Simulation summary

According to PET-OMat-S (machine-learned potential), triclinic RhCo2NiAg2 [P1, #1] has a ΔEf of 0.22 eV/atom. According to MS-B86bl, monoclinic Ta2Mo3CrN6 [C2/m, #12] (remark: doubtful: it includes the strain energy of another functional's geometry) has a ΔEf of -0.43 eV/atom. According to DFT-HSE06, ZrCoSi3 [Cmmm] (remark: doubtful: it includes the strain energy of another functional's geometry) has a ΔEf of -0.61 eV/atom. At the DFT (LDA) level, CuAl2-type In2Cu [I4/mcm] (remark: doubtful: it includes the strain energy of another functional's geometry) shows a ΔEf of -0.01 eV/atom. According to MACE-MPA-0 (machine-learned potential), orthorhombic La3Pt3InSn2 [Amm2, #38] has a ΔEf of -1.06 eV/atom. According to DFT-PBEsol, TaNbN2 [P3m1] has a ΔEf of -1.29 eV/atom. At the DFT-PBEsol level, tetragonal IrSn4 [P4/nbm, #125] shows a ΔEf of -0.24 eV/atom. At the DFT (LDA) level, HfTi2Sb [Cmcm] (remark: doubtful: it includes the strain energy of another functional's geometry) shows a ΔEf of -0.44 eV/atom. According to PET-OMat-S (machine-learned potential), orthorhombic RbCuMnTeS [C222_1, #20] (remark: not the ground state) has a ΔEf of -0.59 eV/atom. According to DFT-r2SCAN, orthorhombic NiPt3Ge2 [Pmc2_1, #26] has a ΔEf of -0.30 eV/atom. According to DFT-HSE06, monoclinic Al5GaSi6P6 [Cm, #8] has a ΔEf of -0.42 eV/atom. At the rev-vdW-DF2 level, V3Cr3Pd2 [R32] (remark: doubtful) shows a ΔEf of 0.03 eV/atom. At the DFT-r2SCAN level, orthorhombic ZnInNO [Pca2_1, #29] shows a ΔEf of -0.86 eV/atom. At the r2SCAN+rVV10 level, orthorhombic CaZnO2 [Pmmn, #59] (remark: doubtful: it includes the strain energy of another functional's geometry) shows a ΔEf of -2.42 eV/atom. According to MACE-MPA-0 (machine-learned potential), tetragonal Ca4Cu8SiGeAs6 [I-42m, #121] has a ΔEf of -0.48 eV/atom. According to MACE-MPA-0 (machine-learned potential), hexagonal Ti6AlAs2 [P-62m, #189] has a ΔEf of -0.62 eV/atom.